First-principles data

| Compound | Symmetry | Theory | Formation enthalpy [eV atom⁻¹] |
|---|---|---|---|
| Ba₂NI | P6₃/mmc | r²SCAN+rVV10 | -1.32 |